Simulation summary

Task: estimate the r2SCAN+rVV10 result for Cd4Te3Se (Pmm2, No. 25).
Answer: volume per atom 33.0 Å³/atom

Q: What does r2SCAN give for Sc5GeS4 (I4/m)?
A: The volume per atom is 18.4 Å³/atom.

Q: What does r2SCAN give for MgAg5Al2 (I4/mmm, No. 139)?
A: The volume per atom is 16.8 Å³/atom.

Q: What does r2SCAN give for ZrTa2N (P4/nmm)?
A: The volume per atom is 15.4 Å³/atom.

Task: estimate the r2SCAN result for La2N2S (C2/m).
Answer: volume per atom 19.1 Å³/atom

Task: estimate the r2SCAN+rVV10 result for stillwellite-type NdSiBO5 (P31, No. 144).
Answer: volume per atom 11.1 Å³/atom

Q: What does r2SCAN give for La2ZnO4 (Pnma, No. 62)?
A: The volume per atom is 17.2 Å³/atom.

Q: What does r2SCAN give for TmCoGe (Pnma, No. 62)?
A: The volume per atom is 17.0 Å³/atom.